Simulation summary

[r2SCAN+rVV10 and r2SCAN] C12H6N4O2Zn in No. 7: largest longitudinal e = 0.12 C/m², largest longitudinal d = 8.6 pC/N, largest shear d = 14.2 pC/N, size of hydrostatic d = 2.1 pC/N, largest longitudinal g = 256 mV m/N, largest thickness coupling k2 = 1.4 %
[DFT (r2SCAN)] CaAl2SiN4 in No. 31: largest longitudinal e = 1.12 C/m², largest longitudinal d = 4.3 pC/N, largest shear d = 9.1 pC/N, size of hydrostatic d = 0.1 pC/N, largest longitudinal g = 47.9 mV m/N, largest thickness coupling k2 = 4.0 %
[r2SCAN+rVV10 and r2SCAN] ZnIn3AsSe4 in No. 1: largest longitudinal e = 0.23 C/m², largest longitudinal d = 3.9 pC/N, largest shear d = 6.3 pC/N, size of hydrostatic d = 1.4 pC/N, largest longitudinal g = 40.2 mV m/N, largest thickness coupling k2 = 0.7 %
[DFT (r2SCAN)] langasite-type La3Ga5ZrO14: largest longitudinal e = 0.22 C/m², largest longitudinal d = 2.4 pC/N, largest shear d = 5.2 pC/N, size of hydrostatic d = 0.0 pC/N, largest longitudinal g = 13.8 mV m/N, largest thickness coupling k2 = 0.2 %
[DFT (r2SCAN)] Na2ZnGeO4 in No. 7: largest longitudinal e = 0.95 C/m², largest longitudinal d = 16.9 pC/N, largest shear d = 26.0 pC/N, size of hydrostatic d = 3.9 pC/N, largest longitudinal g = 206 mV m/N, largest thickness coupling k2 = 12.3 %
[DFT (r2SCAN)] SrZnF4 in No. 36: largest longitudinal e = 0.55 C/m², largest longitudinal d = 14.1 pC/N, largest shear d = 37.9 pC/N, size of hydrostatic d = 2.2 pC/N, largest longitudinal g = 99.3 mV m/N, largest thickness coupling k2 = 2.7 %
[DFT (r2SCAN)] ordered Mg0.5Zn0.5S in No. 115: largest longitudinal e = 0.27 C/m², largest longitudinal d = 3.6 pC/N, largest shear d = 6.9 pC/N, size of hydrostatic d = 0.0 pC/N, largest longitudinal g = 53.3 mV m/N, largest thickness coupling k2 = 0.9 %
[DFT (r2SCAN)] MgTiIrAl in No. 216: largest longitudinal e = 0.30 C/m², largest longitudinal d = 1.2 pC/N, largest shear d = 2.1 pC/N, size of hydrostatic d = 0.0 pC/N, largest longitudinal g = 3.7 mV m/N, largest thickness coupling k2 = 0.1 %
[DFT (r2SCAN)] ordered Hg0.5Zn0.5S in No. 33: largest longitudinal e = 0.45 C/m², largest longitudinal d = 6.7 pC/N, largest shear d = 12.7 pC/N, size of hydrostatic d = 1.3 pC/N, largest longitudinal g = 51.7 mV m/N, largest thickness coupling k2 = 1.3 %
[DFT (r2SCAN)] CaZn3F8 in No. 8: largest longitudinal e = 0.96 C/m², largest longitudinal d = 10.0 pC/N, largest shear d = 11.4 pC/N, size of hydrostatic d = 7.0 pC/N, largest longitudinal g = 113 mV m/N, largest thickness coupling k2 = 8.8 %
[DFT (r2SCAN)] BaGaF5 in No. 19: largest longitudinal e = 0.08 C/m², largest longitudinal d = 1.3 pC/N, largest shear d = 5.6 pC/N, size of hydrostatic d = 0.0 pC/N, largest longitudinal g = 16.6 mV m/N, largest thickness coupling k2 = 0.1 %
[r2SCAN+rVV10 and r2SCAN] In5P3S3 in No. 25: largest longitudinal e = 0.28 C/m², largest longitudinal d = 7.0 pC/N, largest shear d = 16.6 pC/N, size of hydrostatic d = 0.1 pC/N, largest longitudinal g = 75.3 mV m/N, largest thickness coupling k2 = 1.1 %
[DFT (r2SCAN)] Pr4Si3S12 in No. 161: largest longitudinal e = 1.52 C/m², size of hydrostatic d = 0.3 pC/N, largest longitudinal g = 161 mV m/N
[DFT (r2SCAN)] gallium sesquisulfide in No. 44: largest longitudinal e = 0.24 C/m², largest longitudinal d = 3.7 pC/N, largest shear d = 9.5 pC/N, size of hydrostatic d = 0.1 pC/N, largest longitudinal g = 48.4 mV m/N, largest thickness coupling k2 = 1.0 %
[DFT (r2SCAN)] CaCu2SiS4 in No. 121: largest longitudinal e = 0.71 C/m², largest longitudinal d = 25.5 pC/N, largest shear d = 111 pC/N, size of hydrostatic d = 0.0 pC/N, largest longitudinal g = 207 mV m/N, largest thickness coupling k2 = 5.4 %
[DFT (r2SCAN)] Zn2GeSiN4 in I-42m: largest longitudinal e = 0.38 C/m², largest longitudinal d = 1.2 pC/N, largest shear d = 2.3 pC/N, size of hydrostatic d = 0.0 pC/N, largest longitudinal g = 14.4 mV m/N, largest thickness coupling k2 = 0.4 %
[r2SCAN+rVV10 and r2SCAN] BaZnOTe in No. 186: largest longitudinal e = 0.33 C/m², largest longitudinal d = 8.0 pC/N, largest shear d = 9.8 pC/N, size of hydrostatic d = 1.8 pC/N, largest longitudinal g = 92.8 mV m/N, largest thickness coupling k2 = 2.0 %
[r2SCAN+rVV10 and r2SCAN] MgCdSn2As4 in I-4: largest longitudinal e = 0.06 C/m², largest longitudinal d = 1.0 pC/N, largest shear d = 2.1 pC/N, size of hydrostatic d = 0.0 pC/N, largest longitudinal g = 8.0 mV m/N, largest thickness coupling k2 = 0.0 %
[DFT (r2SCAN)] AgAl5S8 in F-43m: largest longitudinal e = 0.23 C/m², largest longitudinal d = 2.1 pC/N, largest shear d = 3.7 pC/N, size of hydrostatic d = 0.0 pC/N, largest longitudinal g = 21.7 mV m/N, largest thickness coupling k2 = 0.3 %
[r2SCAN+rVV10 and r2SCAN] Sr3As4 in No. 43: largest longitudinal e = 0.22 C/m², largest longitudinal d = 4.0 pC/N, largest shear d = 8.7 pC/N, size of hydrostatic d = 2.2 pC/N, largest longitudinal g = 27.9 mV m/N, largest thickness coupling k2 = 0.5 %
[DFT (r2SCAN)] ordered Mg0.2Zn0.8S in No. 156: largest longitudinal e = 0.24 C/m², largest longitudinal d = 3.2 pC/N, largest shear d = 6.6 pC/N, size of hydrostatic d = 0.5 pC/N, largest longitudinal g = 44.2 mV m/N, largest thickness coupling k2 = 0.6 %
[DFT (r2SCAN)] La4O4SeS2 in No. 38: largest longitudinal e = 0.54 C/m², largest longitudinal d = 20.5 pC/N, largest shear d = 52.5 pC/N, size of hydrostatic d = 0.3 pC/N, largest longitudinal g = 113 mV m/N, largest thickness coupling k2 = 1.6 %
[r2SCAN+rVV10 and r2SCAN] trigonal tellurium: largest longitudinal e = 1.06 C/m², largest longitudinal d = 61.5 pC/N, largest shear d = 126 pC/N, size of hydrostatic d = 0.0 pC/N, largest longitudinal g = 135 mV m/N, largest thickness coupling k2 = 9.1 %
[DFT (r2SCAN)] ordered In0.125Ga0.875N in No. 8: largest longitudinal e = 0.80 C/m², largest longitudinal d = 3.0 pC/N, largest shear d = 4.7 pC/N, size of hydrostatic d = 0.2 pC/N, largest longitudinal g = 29.6 mV m/N, largest thickness coupling k2 = 1.7 %
[DFT (r2SCAN)] CuBSeS in No. 24: largest longitudinal e = 0.09 C/m², largest longitudinal d = 0.5 pC/N, largest shear d = 2.3 pC/N, size of hydrostatic d = 0.0 pC/N, largest longitudinal g = 6.5 mV m/N, largest thickness coupling k2 = 0.0 %
[DFT (r2SCAN)] Sr4Sn4O11 in No. 1: largest longitudinal e = 2.95 C/m², largest longitudinal d = 26.7 pC/N, largest shear d = 38.2 pC/N, size of hydrostatic d = 21.8 pC/N, largest longitudinal g = 80.0 mV m/N, largest thickness coupling k2 = 20.9 %
[DFT (r2SCAN)] La3GaO6 in No. 36: largest longitudinal e = 0.09 C/m², largest longitudinal d = 1.8 pC/N, largest shear d = 4.9 pC/N, size of hydrostatic d = 1.9 pC/N, largest longitudinal g = 11.6 mV m/N, largest thickness coupling k2 = 0.0 %
[DFT (r2SCAN)] lithium hydrazinium fluoroberyllate in No. 33: largest longitudinal e = 0.36 C/m², largest longitudinal d = 11.1 pC/N, largest shear d = 14.2 pC/N, largest longitudinal g = 185 mV m/N, largest thickness coupling k2 = 3.5 %, largest shear thickness coupling k2 = 5.3 %
[DFT (r2SCAN)] Bi2ZnPdO6 in No. 146: largest longitudinal e = 3.57 C/m², largest longitudinal d = 61.0 pC/N, largest shear d = 116 pC/N, size of hydrostatic d = 20.7 pC/N, largest longitudinal g = 110 mV m/N, largest thickness coupling k2 = 22.5 %
[DFT (r2SCAN)] BaAl2GeS6 in P1: largest longitudinal e = 0.66 C/m², largest longitudinal d = 16.7 pC/N, largest shear d = 31.7 pC/N, size of hydrostatic d = 5.8 pC/N, largest longitudinal g = 145 mV m/N, largest thickness coupling k2 = 5.0 %
[DFT (r2SCAN)] MgHgS2 in I-42d: largest longitudinal e = 0.48 C/m², largest longitudinal d = 9.1 pC/N, largest shear d = 16.7 pC/N, size of hydrostatic d = 0.0 pC/N, largest longitudinal g = 82.2 mV m/N, largest thickness coupling k2 = 2.3 %
[DFT (r2SCAN)] Zr2RuPdBi2 in No. 122: largest longitudinal e = 0.79 C/m², largest longitudinal d = 7.8 pC/N, largest shear d = 16.8 pC/N, size of hydrostatic d = 0.0 pC/N, largest longitudinal g = 30.7 mV m/N, largest thickness coupling k2 = 1.3 %